Computed values

zinc-blende CdTe (F-43m), vacancy of Te next to interstitial H, charge -1, atom: Cd with 1 Cd at 2.77 Å and 3 Te at 2.94 to 3.25 Å, 2.2 Å from the defect by PBEsol ΔSCF on r2SCAN geometries (remark: such values missed their lab check, which had only other elements) => Cd 3d core-level shift relative to the perfect crystal -0.58 eV